Simulation summary

Calculations on an O atom (bonded to 1 In, 1 Ga and 2 Zn; 2.69 Å from the defect) at an O vacancy holding one H (charge -1; as H on metal; the missing O was bonded to 2 In and 1 Ga; nearest metals In at 1.6 Å, In at 2.0 Å, In at 2.9 Å, In at 3.5 Å and Ga at 3.5 Å) in InGaZnO4 in a low-density amorphous state at 5.24 g/cm³ with LAK on r²SCAN geometries (remark: such values missed their lab check; a learned potential made the glass; metals trap two of the electrons, and in HSE06 such forms are almost never as stable as charge +1) yield a quadrupole coupling C_Q of ¹⁷O of -1.59 MHz.